Simulation summary

AgCd3(CO3)4 [C2]; r2SCAN; net moment 0.05 μB/atom
Rb2ClF6 [I4/mmm]; r2SCAN; net moment 0.00 μB/atom
Rb2Sr2NpS6 [C2/m]; r2SCAN+rVV10; net moment 0.00 μB/atom
BaCuNiF7 [C2]; r2SCAN+U; net moment 0.00 μB/atom
Na3Cr2P3S12 [P21/c]; r2SCAN; net moment 0.00 μB/atom
Mg14CrVO16 [P4/mmm]; r2SCAN+U; net moment 0.00 μB/atom
K2Co3ScF12 [C2/m]; r2SCAN+U; net moment 0.00 μB/atom
Cs2VH4F10 [P2_1/c]; r2SCAN+U; net moment 0.06 μB/atom